DFT results

## InMe3 adsorbed on bare monoclinic WO3(001), coverage 0.92 per nm², intact
ωB97M-V//r2SCAN+rVV10 results
remark: not checked against measurements; partly dissociated, with a bond stretched by over 18%; at best metastable, as a reacted form is lower in r2SCAN+rVV10
adsorption energy (negative if bound): -0.95 eV

## dicobalt hexacarbonyl tert-butylacetylene adsorbed on fluorinated bixbyite Y2O3(111), with 3.1 bridging F per nm², coverage 0.52 per nm², intact
ωB97M-V//r2SCAN+rVV10 results
remark: not checked against measurements; a bond of the surface opens
adsorption energy (negative if bound): -1.39 eV

## N2O* on cod-precovered Ru(0001) (1.3 cod/nm²), 1.59 nm² cell, cod: 1,5-cyclooctadiene
optB88-vdW//rev-vdW-DF2 results
remark: the same calculation in rev-vdW-DF2 missed its lab check on clean surfaces
adsorption energy (negative if bound): -1.43 eV

## CH3CH2I on Br-precovered Mo(110) (5.3 Br/nm²), surface cell area 1.12 nm²
RPBE//rev-vdW-DF2 results
remark: the same calculation in rev-vdW-DF2 missed its lab check on clean surfaces
adsorption energy (negative if bound): 0.19 eV
change in adsorption energy from the clean surface (positive if weaker): 0.75 eV